PBE0-D3(BJ)//ωB97X-D3(BJ) predicts that the loss of PF<sub>3</sub> from Ni(PF<sub>3</sub>)<sub>4</sub> to give Ni(PF<sub>3</sub>)<sub>3</sub> in the gas phase (remark: not checked against measurements) has a D_0 of 1.58 eV. LAK on r2SCAN geometries gives a Ga atom (bonded to 5 O; 3.91 Å from the defect) at an O vacancy (charge 0; the missing O was bonded to 2 In, 1 Ga and 1 Zn; nearest metals In at 1.4 Å, Ga at 1.6 Å, In at 2.5 Å, Zn at 2.6 Å and Ga at 3.7 Å) in non-crystalline In–Ga–Zn oxide with [In]:[Ga]:[Zn] = 1:3:2 (remark: such values missed their lab check; a learned potential made the glass; the sign means little, as η is near 1) a ⁷¹Ga quadrupolar coupling constant C_Q of -10.7 MHz. r2SCAN+rVV10 gives the reaction Hf(NMe2)4 → HfC8H24N4(H)* (in which the surface's O-H bond parts, with what it took from the surface in brackets; Hf(NMe2)4 = tetrakis(dimethylamido)hafnium) at a full inhibitor layer of ethanol (bound by EtOH + OH* → C2H5O* + H2O; 5.9 per nm²) on amorphous HfO2 with 6.7 OH per nm² (1.19 nm² cell) (remark: one patch of a glass that a learned potential made) a Bader partial charge on the reacting O atom in the transition-state structure of -1.31 e, a Bader partial charge on the reacting H atom in the transition-state structure of 0.56 e and a Bader partial charge on the reacting N atom in the transition-state structure of -1.16 e. r2SCAN+rVV10//rev-vdW-DF2 predicts that the conversion of adsorbed AlCl3 and adsorbed CuCl into adsorbed AlCl4 and adsorbed Cu on Al-terminated θ-CuAl2(001) (remark: the same calculation in rev-vdW-DF2 missed its lab check; the surface itself rearranges) has an E<sub>act</sub> vs. separately adsorbed reactants of 0.70 eV.